{"formula": "aqueous ZrF₃-OZr(OH)₃ + F⁻ reaction (Zr–O cleavage, ZrO₂ cluster model)", "case": "3 additional explicit water molecules, 1 M etchant, pathway in which the metal first binds the incoming group", "xc": "r2SCAN-D4/SMD//B3LYP-D4", "remark": "this method missed its lab check; the metal has fewer neighbors than in many solids, so may react far more easily than its film; the metal may hold too few waters; ωB97M-V's barriers on metals are below measured ones; forms with a further bridge, which can be much lower, were left out", "ΔG‡(25 °C, largest rise from reactants or any earlier minimum) [kJ mol⁻¹]": 64.2, "lg(k/s⁻¹) per bond from Eyring theory at 25 °C and c(etchant) = 1 mol/L": 1.6}
{"formula": "the aqueous cleavage of the Al-N bond of Al(OH)2(H2O)-NHAl(OH)2(H2O) (a cluster model of AlN) by HF2⁻ with NH4⁺", "case": "3 further explicit waters, etchant at 1 mol/L, its parts already together, a path on which the metal first binds the new group", "xc": "r2SCAN-D4/SMD//B3LYP-D4", "remark": "this method missed its lab check; the metal has fewer neighbors than in many solids, so may react far more easily than its film; the metal may hold too few waters; ωB97M-V's barriers on metals are below measured ones; forms with a further bridge, which can be much lower, were left out", "ΔG‡(25 °C, largest rise from reactants or any earlier minimum) [kJ mol⁻¹]": 40.2, "per-bond log10 TST rate (rate in s⁻¹) for 1 M preassociated etchant at T = 25 °C": 5.7}